| formula | symmetry | system | method | average volume per atom [A^3/atom] |
|---|---|---|---|---|
| Au8O3S | No. 111 | (001)-plane biaxial strain: -0.8% | PBEsol | 18.6 |